First-principles data

At the r2SCAN meta-GGA level, Ti2TaPd (P4/mmm) shows a wavelength of the dip in reflectivity of 410 nm and a reflectance at the dip of 45 %.
At the r2SCAN meta-GGA level, Mg8Pt2Cu intermetallic (Immm) shows a wavelength of the dip in reflectivity of 560 nm and a reflectance at the dip of 59 %.
According to r2SCAN meta-GGA, Zr4InC2Bi (P-6m2) has a wavelength of the dip in reflectivity of 440 nm and a reflectance at the dip of 40 %.
According to r2SCAN meta-GGA, NdCoSi2 (Cmcm) has a wavelength of the dip in reflectivity of 440 nm and a reflectance at the dip of 39 %.
At the r2SCAN meta-GGA level, Mg3CoRh2Sn3 intermetallic (P-62m) shows a wavelength of the dip in reflectivity of 430 nm and a reflectance at the dip of 42 %.
According to r2SCAN meta-GGA, YRhCu4 intermetallic (F-43m) has a wavelength of the dip in reflectivity of 640 nm and a reflectance at the dip of 54 %.
According to r2SCAN meta-GGA, TaNb2Pd8 (C2/m) has a wavelength of the dip in reflectivity of 460 nm and a reflectance at the dip of 54 %.
At the r2SCAN meta-GGA level, Mg2NiSn2 intermetallic (I41/amd) shows a wavelength of the dip in reflectivity of 400 nm and a reflectance at the dip of 53 %.
At the r2SCAN meta-GGA level, TiNbGa intermetallic (P63/mmc) shows a wavelength of the dip in reflectivity of 690 nm and a reflectance at the dip of 53 %.
According to r2SCAN meta-GGA, Mg5AlSn4 intermetallic (P4/mmm) has a wavelength of the dip in reflectivity of 390 nm and a reflectance at the dip of 72 %.
At the r2SCAN meta-GGA level, Pt3Zn2Al intermetallic (P-3m1) shows a wavelength of the dip in reflectivity of 420 nm and a reflectance at the dip of 37 %.
At the r2SCAN meta-GGA level, Y3Pd3Al intermetallic (Cmcm) shows a wavelength of the dip in reflectivity of 400 nm and a reflectance at the dip of 33 %.
At the r2SCAN meta-GGA level, Y2IrCu3Ga4 intermetallic (P-4m2) shows a wavelength of the dip in reflectivity of 490 nm and a reflectance at the dip of 44 %.
At the r2SCAN+rVV10 level, TiSbS4 (C2/m) shows a wavelength of the dip in reflectivity of 540 nm and a reflectance at the dip of 26 %.
According to r2SCAN meta-GGA, TiPdPtZn intermetallic (F-43m) has a wavelength of the dip in reflectivity of 530 nm and a reflectance at the dip of 40 %.
At the r2SCAN meta-GGA level, V3Cr2Fe (P4/mmm) shows a wavelength of the dip in reflectivity of 570 nm and a reflectance at the dip of 52 %.
At the r2SCAN+rVV10 level, Li3Ba2HgSb4 (P-4m2) shows a wavelength of the dip in reflectivity of 740 nm and a reflectance at the dip of 30 %.
At the r2SCAN meta-GGA level, TiIr4Zn2Ge (P4/mmm) shows a wavelength of the dip in reflectivity of 400 nm and a reflectance at the dip of 49 %.
According to r2SCAN meta-GGA, PdCuGa6 intermetallic (C2/m) has a wavelength of the dip in reflectivity of 670 nm and a reflectance at the dip of 69 %.
At the r2SCAN meta-GGA level, HfRu4Al3 intermetallic (Pmmm) shows a wavelength of the dip in reflectivity of 640 nm and a reflectance at the dip of 33 %.
According to r2SCAN meta-GGA, the calcium iridium silicide CaIr2Si2 (I4/mmm) has a wavelength of the dip in reflectivity of 420 nm and a reflectance at the dip of 30 %.
According to r2SCAN meta-GGA, Sc5MgPd6 intermetallic (Immm) has a wavelength of the dip in reflectivity of 400 nm and a reflectance at the dip of 25 %.
At the r2SCAN meta-GGA level, MgAg2Au8 intermetallic (C2/m) shows a wavelength of the dip in reflectivity of 420 nm and a reflectance at the dip of 39 %.
According to r2SCAN+rVV10, Ba2AgBi3 intermetallic (Pmm2) has a wavelength of the dip in reflectivity of 700 nm and a reflectance at the dip of 38 %.
At the r2SCAN meta-GGA level, Y5BiS4 (C2/m) shows a wavelength of the dip in reflectivity of 510 nm and a reflectance at the dip of 21 %.
At the r2SCAN meta-GGA level, SrCo2Ga9 (P6/mmm) shows a wavelength of the dip in reflectivity of 420 nm and a reflectance at the dip of 57 %.
According to r2SCAN meta-GGA, Mg2Al3Sn intermetallic (R-3m) has a wavelength of the dip in reflectivity of 590 nm and a reflectance at the dip of 78 %.
According to r2SCAN meta-GGA, Sc3Ru4Al (Pmmm) has a wavelength of the dip in reflectivity of 570 nm and a reflectance at the dip of 32 %.
At the r2SCAN meta-GGA level, the sodium copper sulfide Na2Cu2S3 (C2/m) shows a wavelength of the dip in reflectivity of 400 nm and a reflectance at the dip of 12 %.
At the r2SCAN meta-GGA level, In8Bi (I4/mmm) shows a wavelength of the dip in reflectivity of 480 nm and a reflectance at the dip of 82 %.
According to r2SCAN meta-GGA, La2CuPN (P21/m) has a wavelength of the dip in reflectivity of 580 nm and a reflectance at the dip of 29 %.
According to r2SCAN+rVV10, Y4AsPTe2 (P2/m) has a wavelength of the dip in reflectivity of 700 nm and a reflectance at the dip of 21 %.